Calculated properties

compound, symmetry, case, method, computed lowest direct bandgap [eV], expt.
LaTeF, "P4/nmm, No. 129", -, HSE06 hybrid DFT, 1.325, -
2H-Si, -, -1.5% (0001) biaxial strain, GGA-PBEsol, 1.226, "unstrained Si (phase not stated): smallest direct gap 3.4 eV (4.2 K, at the Γ point)"
SeP2O6F2, "P-3, No. 147", -, r2SCAN+D3(BJ), 4.287, -
Li5GaO4, "P2/m, No. 10", lattice fixed to that of Li5InO4, DD-r2SCANH, 6.235, -
MgZrTiO5, Cmc21, at 8 GPa, r2SCAN meta-GGA, 3.914, -
Cu2Se, Pn-3m, -, r2SCAN0, 3.844, "Cu2Se (fluorite, Fm-3m): band gap 1.2 eV (300 K, direct, uncertain)"
CsGeSbBr6, "P312, No. 149", -, r2SCAN0, 4.420, -
Bi2Te2O7, "C2/m, No. 12", [100] axis strained uniaxially by -2%, r2SCAN meta-GGA, 3.321, -
ordered Cd0.25Zn0.75Te, "Pm, No. 6", lattice fixed to that of MgZn3Te4, GGA-PBEsol, 0.982, -
YGa4N5, "I4/m, No. 87", -, OFR2, 1.555, -
ZnBi2F8, "C2/m, No. 12", -, B1WC, 6.103, -
ordered Ba0.5Sr0.5Te, "P4/mmm, No. 123", [001] axis strained uniaxially by +1%, M06, 3.056, -
Mg3ZnSe4, Amm2, -, optPBE-vdW, 2.012, -
Al2CO, P-4m2, +3% biaxial strain in the (001) plane, HSE06 hybrid DFT, 2.711, -
ordered In0.5Ga0.25Al0.25As, "R3m, No. 160", -, CAM-B3LYP, 3.059, -
SrLaPSe, "R3m, No. 160", -0.8% (0001) biaxial strain, HSE06 hybrid DFT, 1.842, -